Calculated properties

Within PBE+U, LiFeS2O8 (C2/m) ((100) biaxial strain, ε = +1.5%) is found to have a net spin moment of 0.4 μB/atom.

HfZrVN3 (I4mm) was studied in DFT-r2SCAN (remark: doubtful), where its net spin moment equals 0.4 μB/atom.

Within DFT-HSE06, CuZnO2 (P-6m2) (remark: doubtful) is found to have a net spin moment of 0.1 μB/atom.

Ba4CrRe2O12 (R-3m) was studied in DFT-r2SCAN, where its net spin moment equals 0.1 μB/atom.